DFT results

1. Ti4Cu3Al (P4mm): DFT-HSE06 density of states within about 0.4 eV of the Fermi energy 0.341 states/eV per atom
2. Ti2Cu3NiAl2 (Pn-3m): PBEsol+DMFT maximum PM-phase persistent d-shell moment 0.097 Bohr magnetons, largest instantaneous d-shell magnetic moment 1.643 Bohr magnetons, effective mass enhancement 1.166
3. MgHg4Zn3S8 (P3m1): DD-RSH-CAM calculated largest Eg near the Fermi energy 1.837 eV, calculated E_gap (HOMO-LUMO) 1.837 eV
4. Gd2BiO2 (I4/mmm), (100) surface, 3.9 Å film: DFT-HSE06 net magnetic moment μ 2.87 μB/atom
5. La2PdAl2(110) (C2/m), 8.4 Å thick film: DFT-r2SCAN workfunction 3.26 eV
6. V2IrC, (11-20)-oriented slab, roughly 7 angstroms thick, using the ordered phase's crystallographic axes: vdW-DF3-opt2 density of states within about 0.2 eV of the Fermi energy 0.910 states/eV per atom
7. MgCdZn6S8 (P-42m), point defect Va_Zn^0 (site 3 of 3), 32-atom supercell, elemental reference states: SevenNet-0 (machine-learned potential) E_form 3.34 eV
8. Sr10Si10O (C2/m), point defect Ca_Sr (14-fold site), substitution level 1/20: DFT-r2SCAN density of states within about 0.4 eV of the Fermi energy 0.283 states/eV per atom
9. SrLaAgSTe2 (Cmcm), point defect Sb_Te, substitution level 1/12: DFT-PBEsol calculated E_gap (HOMO-LUMO) 0.000 eV
10. V4WRu, (110) film, about 8 Å thick, with Fe for the outermost Ru: DFT (LDA) workfunction 4.45 eV
11. Au8Ge(110) (I4/mmm), 18.5 Å thick film: DFT-r2SCAN workfunction 4.92 eV
12. VCoNi2 (P4/mmm): PBEsol+DMFT calculated band gap 0.00 eV
13. Sr3La3ScSe8 (R-3m), neutral Se vacancy (6-fold site), 30-atom cell: DFT-r2SCAN density of states within about 0.4 eV of the Fermi energy 0.422 states/eV per atom
14. Ca3Ga4Al2(010) (C2/m), 8.8 Å thick film: PBEsol+D3(BJ) workfunction 3.83 eV
15. Ni3CuSn3(010) (Cm), 10.1 Å thick film: r²SCAN+rVV10 calculated band gap 0.00 eV
16. HfZr3Se8 (R-3m), 2D sheet, thickness 1 layer: HSE06+D3 calculated band gap 1.18 eV